First-principles data

* Lu₈NiGe₃O₂₀ (P1): DFT (r2SCAN) bulk modulus 83 GPa
* CsCl-type CoBe: DFT (r2SCAN) bulk modulus 208 GPa
* Mn5Fe5Ga2 (Cm): DFT (r2SCAN) bulk modulus 106 GPa
* MnTi₃V₈O₂₈ (R3̄): DFT (r2SCAN) bulk modulus 64 GPa